Calculated properties

Sc₁₁Fe₃Ir [Fm3̄m]; GGA-PBE; unit cell dimension a: 13.23 Å